* O-substituted NbN(100) (5.2 N per nm² replaced, starting from the bare surface), reaction N(surface) + H2O(g) + 1/2 H2(g) → O(surface) + NH3(g), 0.78 nm^2 surface supercell: r2SCAN+rVV10 (remark: not checked against measurements; the slab may be too thin) mean ΔE_rxn from zero up to this coverage -0.48 eV, incremental reaction energy, averaged from 2.6 per nm² up to this coverage -0.61 eV
* initially bare α-quartz SiO2(0001), closed by siloxane bridges, after replacing 3.5 O per nm² by 2 Cl each, reaction O(surface) + Cl2(g) → 2 Cl(surface) + 1/2 O2(g), 1.44 nm² cell: r2SCAN+rVV10 (remark: not checked against measurements; a rebuilt layer, which a real surface needn't reach) mean ΔE_rxn from zero up to this coverage 0.09 eV
* clean CoSi2(111) (Si-Co-Si trilayer at the surface) after uptake of 0.9 Br/nm², reaction 1/2 Br2(g) → Br(surface), 1.10 nm^2 surface supercell: rev-vdW-DF2//r2SCAN+rVV10 (remark: not checked against measurements) mean ΔE_rxn from zero up to this coverage -1.63 eV
* Cl-adsorbed β-Si3N4(0001) (rearranged, initially bare, 5.3 atoms/nm²), reaction 1/2 Cl2(g) → Cl(surface), 1.50 nm^2 surface supercell: rev-vdW-DF2//r2SCAN+rVV10 (remark: not checked against measurements; a rebuilt layer, which a real surface needn't reach; its edge-sharing tetrahedra may be unusually reactive) mean ΔE_rxn from zero up to this coverage -2.18 eV, incremental reaction energy, averaged from 4.0 per nm² up to this coverage -1.82 eV
* GaN(0001), with OH on three in four of the top Ga atoms and H2O on the rest, after adsorbing 7.6 HCl per nm², reaction HCl(g) → HCl(surface, split or whole), 1.05 nm² cell: RPBE//r2SCAN+rVV10 (remark: not checked against measurements; a rebuilt layer, which a real surface needn't reach; the polar slab has an unscreened field; the starting surface has a lower form) mean ΔE_rxn from zero up to this coverage -0.81 eV, incremental reaction energy, averaged from 5.7 per nm² up to this coverage -0.62 eV
* initially bare Ir(100), after adsorbing 13.6 Br per nm², reaction HBr(g) → Br(surface) + 1/2 H2(g), 1.18 nm² cell: RPBE//r2SCAN+rVV10 (remark: r2SCAN+rVV10 missed its lab check; a rebuilt layer, which a real surface needn't reach) mean ΔE_rxn from zero up to this coverage -0.15 eV
* clean (111) surface of Cu2O following HBr adsorption to a coverage of 2.4 molecules/nm², reaction HBr(g) → HBr(surface, split or whole), 1.24 nm^2 surface supercell: RPBE//r2SCAN+rVV10 (remark: not checked against measurements; a rebuilt layer, which a real surface needn't reach) mean ΔE_rxn from zero up to this coverage -1.68 eV, incremental reaction energy, averaged from 0.8 per nm² up to this coverage -1.43 eV
* initially bare Cu(100), after adsorbing 7.9 S per nm², reaction 1/2 S2(g) → S(surface), 1.01 nm² cell: RPBE//r2SCAN+rVV10 (remark: r2SCAN+rVV10 missed its lab check) mean ΔE_rxn from zero up to this coverage -1.42 eV, incremental reaction energy, averaged from 3.9 per nm² up to this coverage -0.81 eV
* silicon (111) surface, fully fluorine-terminated with one F per top Si atom, after adsorbing 6.9 F per nm², reaction HF(g) → F(surface) + 1/2 H2(g), 1.15 nm^2 surface supercell: RPBE//r2SCAN+rVV10 (remark: r2SCAN+rVV10 missed its lab check on metals; a rebuilt layer, which a real surface needn't reach) mean ΔE_rxn from zero up to this coverage -0.73 eV
* initially bare Ta(110), after adsorbing 1.1 O per nm², reaction O(g) → O(surface), 0.92 nm² cell: RPBE//r2SCAN+rVV10 (remark: r2SCAN+rVV10 missed its lab check) mean ΔE_rxn from zero up to this coverage -7.46 eV
* initially clean Nb(110) after adsorption of 9.8 O atoms per nm², reaction O(g) → O(surface), 0.92 nm^2 surface supercell: RPBE//r2SCAN+rVV10 (remark: r2SCAN+rVV10 missed its lab check) mean ΔE_rxn from zero up to this coverage -7.11 eV
* 4H-SiC(0001), with one H on each top Si atom, after replacing 9.2 H per nm² by Br, reaction H(surface) + HBr(g) → Br(surface) + H2(g), 0.98 nm² cell: RPA@PBEsol//r2SCAN+rVV10 (remark: r2SCAN+rVV10 missed its lab check on metals; a rebuilt layer, which a real surface needn't reach; on the hexagonally stacked one of this polytype's two terraces) mean ΔE_rxn from zero up to this coverage -0.35 eV
* initially bare cubic TaN(100), after adsorbing 7.8 F per nm², reaction HF(g) → F(surface) + 1/2 H2(g), 0.77 nm² cell: r2SCAN+rVV10 (remark: not checked against measurements; r2SCAN+rVV10's magnetism here may be an artefact; the starting surface has a lower form) mean ΔE_rxn from zero up to this coverage -1.96 eV
* initially clean Mo(211) after adsorption of 16.5 S atoms per nm², reaction H2S(g) → S(surface) + H2(g), 0.97 nm^2 surface supercell: rev-vdW-DF2//r2SCAN+rVV10 (remark: r2SCAN+rVV10 missed its lab check; a rebuilt layer, which a real surface needn't reach; r2SCAN+rVV10's magnetism here may be an artefact) mean ΔE_rxn from zero up to this coverage -1.71 eV
* initially bare rutile GeO2(110), after replacing 0.9 O per nm² by S, reaction O(surface) + 1/2 S2(g) → S(surface) + 1/2 O2(g), 1.07 nm² cell: HSE06//r2SCAN+rVV10 (remark: not checked against measurements; sensitive to the slab's thickness) mean ΔE_rxn from zero up to this coverage 1.63 eV
* initially bare rutile SnO2(110), after replacing 4.7 O per nm² by 2 Br each, reaction O(surface) + 2 HBr(g) → 2 Br(surface) + H2O(g), 1.29 nm² cell: RPBE//r2SCAN+rVV10 (remark: not checked against measurements; sensitive to the slab's thickness) mean ΔE_rxn from zero up to this coverage -0.44 eV, incremental reaction energy, averaged from 3.1 per nm² up to this coverage 0.93 eV